First-principles data

r²SCAN predicts that intermetallic La5IrSn2 (No. 55) has a La 5d projected DOS at the Fermi level (states/eV per La atom) of 0.98, a La 4f projected DOS at the Fermi level (states/eV per La atom) of 0.088, an Ir 5d projected DOS at the Fermi level (states/eV per Ir atom) of 0.14, a Sn 5s projected DOS at the Fermi level (states/eV per Sn atom) of 0.014 and a Sn 5p projected DOS at the Fermi level (states/eV per Sn atom) of 0.29.

r²SCAN gives intermetallic Ba6PdPt2Ag (No. 146) a modulus of rigidity (G) of 9.7 GPa, a Young modulus of 25.5 GPa, a Poisson's ratio ν of 0.32, a mass density of 5.77 g/cm^3, a bulk modulus under hydrostatic loading of 23.5 GPa and a universal anisotropy index (5G_V/G_R + K_V/K_R − 6) of 0.25.

HSE06 predicts that Al2SeS2 (I41md) has a computed bandgap energy of 3.8 eV.

r²SCAN predicts that SrLaAu (Cmcm) has an incompressibility of 32 GPa.

r2SCAN shifted to the HSE06 gap predicts that YBi2O4I (P4/mmm) has a zero-frequency electronic refractive index of 2.41, an optical permittivity ε_opt of 5.81, a real part of the complex refractive index at 589 nm of 2.56, a Δn(λ → ∞) of 0.091, a birefringence (λ = 589 nm) of 0.116 and an energy at which direct absorption first reaches 1 per micrometre of 2.70 eV.

r²SCAN gives Ti2MnCoRh2Ga2 (No. 115) a n(Ti 3d) per atom summed over filled states of 2.9, an occupied Ti 3d band center relative to the Fermi level of -2.41 eV, a n(Mn 3d) per atom summed over filled states of 5.6, an occupied Mn 3d band center relative to the Fermi level of -3.03 eV, a n(Co 3d) per atom summed over filled states of 7.8 and an occupied Co 3d band center relative to the Fermi level of -2.32 eV.

r²SCAN predicts that intermetallic Nb2Ni9Au (No. 123) has a g(E_F) of 0.27 per eV per atom.

r²SCAN predicts that the strontium lanthanum protactinium oxide Sr2LaPaO6 (No. 14) has an average Sr Bader charge of 1.61 e, an average La Bader charge of 2.12 e, an average Pa Bader charge of 2.89 e and an average O Bader charge of -1.37 e.

r²SCAN gives LaAuCd (P-62m) a n(Cd 4d) per atom summed over filled states of 9.9 and an occupied Cd 4d band center relative to the Fermi level of -9.01 eV.

r2SCAN+U+rVV10 gives the cobalt technetium chloride CoTcCl6 (No. 12) a ΔE_f of -1.0 eV/atom.

r2SCAN shifted to the HSE06 gap predicts that Cs2TiH4F10 (No. 14) has an energy at which direct absorption first reaches 1 per micrometre of 7.27 eV, a computed energy difference ΔE (absorption onset minus band gap) of 0.13 eV, an energy at which direct absorption first reaches 10 per micrometre of 7.47 eV, a linear absorption coefficient (direct transitions, 589 nm) of 0.00 per μm and a photovoltaic efficiency limit of a 0.5 μm film from direct optical transitions of 0.0 %.

r²SCAN predicts that intermetallic La6CoPt2 (No. 14) has an average La Bader charge of 0.95 e, an average Co Bader charge of -1.53 e and an average Pt Bader charge of -2.08 e.